First-principles data

single gas-phase pair of neutral Na and Bi atoms, lowest-lying state found, rV(r)/(Z_1Z_2) in atomic units | scalar-relativistic r2SCAN (remark: not checked against measurements; lacks spin-orbit coupling, which matters here) | screening function Φ(R = 2.6 Å) -0.000167
single gas-phase pair of neutral P and Tl atoms, lowest-lying state found, rV(r)/(Z_1Z_2) in atomic units | scalar-relativistic r2SCAN (remark: not checked against measurements) | screening function Φ(R = 0.6 Å) 0.0341 | screening function Φ(R = 0.7 Å) 0.0239 | screening function Φ(R = 0.8 Å) 0.0167 | screening function Φ(R = 0.9 Å) 0.0115
an isolated pair of neutral Al and Fe atoms, lowest electronic state found, the interaction energy over the bare nuclei's repulsion | scalar-relativistic r2SCAN (remark: not checked against measurements) | screening function Φ(R = 0.45 Å) 0.0857 | screening function Φ(R = 0.5 Å) 0.0701 | screening function Φ(R = 0.6 Å) 0.0490 | screening function Φ(R = 0.7 Å) 0.0354 | screening function Φ(R = 0.8 Å) 0.0250 | screening function Φ(R = 0.9 Å) 0.0170
single gas-phase pair of neutral Ti and Cs atoms, lowest-lying state found, rV(r)/(Z_1Z_2) in atomic units | scalar-relativistic r2SCAN (remark: not checked against measurements; r2SCAN's free Ti atom has a configuration that isn't the lowest in CCSD(T)) | screening function Φ(R = 1.6 Å) 0.00174 | screening function Φ(R = 1.8 Å) 0.000904 | screening function Φ(R = 2 Å) 0.000443 | screening function Φ(R = 2.2 Å) 0.000201 | screening function Φ(R = 2.4 Å) 7.48e-05 | screening function Φ(R = 2.6 Å) 8.77e-07
single gas-phase pair of neutral H and Ir atoms, lowest-lying state found, rV(r)/(Z_1Z_2) in atomic units | scalar-relativistic r2SCAN (remark: not checked against measurements; lacks spin-orbit coupling, which matters here) | screening function Φ(R = 1 Å) 0.00438 | screening function Φ(R = 1.1 Å) 0.00103 | screening function Φ(R = 1.2 Å) -0.00134 | screening function Φ(R = 1.3 Å) -0.00296
an isolated pair of neutral Be and Pd atoms, lowest electronic state found, the interaction energy over the bare nuclei's repulsion | scalar-relativistic r2SCAN (remark: not checked against measurements) | screening function Φ(R = 1.5 Å) -0.000495 | screening function Φ(R = 1.6 Å) -0.00116
an isolated pair of neutral Al atoms, lowest electronic state found, the interaction energy over the bare nuclei's repulsion | scalar-relativistic r2SCAN (remark: not checked against measurements) | screening function Φ(R = 0.35 Å) 0.161 | screening function Φ(R = 0.4 Å) 0.134 | screening function Φ(R = 0.45 Å) 0.115 | screening function Φ(R = 0.5 Å) 0.102 | screening function Φ(R = 0.6 Å) 0.0718 | screening function Φ(R = 0.7 Å) 0.0492
an isolated pair of neutral B atoms, lowest electronic state found, the interaction energy over the bare nuclei's repulsion | scalar-relativistic r2SCAN (remark: not checked against measurements) | screening function Φ(R = 0.05 Å) 0.744 | screening function Φ(R = 0.07 Å) 0.672 | screening function Φ(R = 0.1 Å) 0.585 | screening function Φ(R = 0.125 Å) 0.526 | screening function Φ(R = 0.15 Å) 0.474 | screening function Φ(R = 0.2 Å) 0.384
single gas-phase pair of neutral Ca and Au atoms, lowest-lying state found, rV(r)/(Z_1Z_2) in atomic units | scalar-relativistic r2SCAN (remark: not checked against measurements) | screening function Φ(R = 1.3 Å) 0.00234 | screening function Φ(R = 1.4 Å) 0.00161 | screening function Φ(R = 1.5 Å) 0.00109 | screening function Φ(R = 1.6 Å) 0.000711 | screening function Φ(R = 1.8 Å) 0.000223 | screening function Φ(R = 2 Å) -5.09e-05
an isolated pair of neutral Te and Tl atoms, lowest electronic state found, the interaction energy over the bare nuclei's repulsion | scalar-relativistic r2SCAN (remark: not checked against measurements) | screening function Φ(R = 0.9 Å) 0.00852 | screening function Φ(R = 1 Å) 0.00601 | screening function Φ(R = 1.1 Å) 0.00422
single gas-phase pair of neutral C and Ne atoms, lowest-lying state found, rV(r)/(Z_1Z_2) in atomic units | scalar-relativistic r2SCAN (remark: not checked against measurements) | screening function Φ(R = 0.07 Å) 0.641 | screening function Φ(R = 0.1 Å) 0.548 | screening function Φ(R = 0.125 Å) 0.482 | screening function Φ(R = 0.15 Å) 0.424 | screening function Φ(R = 0.2 Å) 0.336 | screening function Φ(R = 0.25 Å) 0.276
single gas-phase pair of neutral Sc and Pd atoms, lowest-lying state found, rV(r)/(Z_1Z_2) in atomic units | scalar-relativistic r2SCAN (remark: not checked against measurements) | screening function Φ(R = 0.25 Å) 0.179 | screening function Φ(R = 0.3 Å) 0.143 | screening function Φ(R = 0.35 Å) 0.112 | screening function Φ(R = 0.4 Å) 0.0893 | screening function Φ(R = 0.45 Å) 0.0725 | screening function Φ(R = 0.5 Å) 0.0595
an isolated pair of neutral N and Ag atoms, lowest electronic state found, the interaction energy over the bare nuclei's repulsion | scalar-relativistic r2SCAN (remark: not checked against measurements) | screening function Φ(R = 1 Å) 0.00923 | screening function Φ(R = 1.1 Å) 0.00616 | screening function Φ(R = 1.2 Å) 0.00400 | screening function Φ(R = 1.3 Å) 0.00247 | screening function Φ(R = 1.4 Å) 0.00140 | screening function Φ(R = 1.5 Å) 0.000660
an isolated pair of neutral Br and Pt atoms, lowest electronic state found, the interaction energy over the bare nuclei's repulsion | scalar-relativistic r2SCAN (remark: not checked against measurements; lacks spin-orbit coupling, which matters here) | screening function Φ(R = 1.8 Å) 3.4e-05 | screening function Φ(R = 2 Å) -0.000125 | screening function Φ(R = 2.2 Å) -0.000184
single gas-phase pair of neutral F and I atoms, lowest-lying state found, rV(r)/(Z_1Z_2) in atomic units | scalar-relativistic r2SCAN (remark: not checked against measurements) | screening function Φ(R = 0.2 Å) 0.252 | screening function Φ(R = 0.25 Å) 0.194 | screening function Φ(R = 0.3 Å) 0.154 | screening function Φ(R = 0.35 Å) 0.125 | screening function Φ(R = 0.4 Å) 0.102 | screening function Φ(R = 0.45 Å) 0.0834
single gas-phase pair of neutral Kr and Te atoms, lowest-lying state found, rV(r)/(Z_1Z_2) in atomic units | scalar-relativistic r2SCAN (remark: not checked against measurements) | screening function Φ(R = 1.3 Å) 0.00364 | screening function Φ(R = 1.4 Å) 0.00271 | screening function Φ(R = 1.5 Å) 0.00200 | screening function Φ(R = 1.6 Å) 0.00146 | screening function Φ(R = 1.8 Å) 0.000771 | screening function Φ(R = 2 Å) 0.000405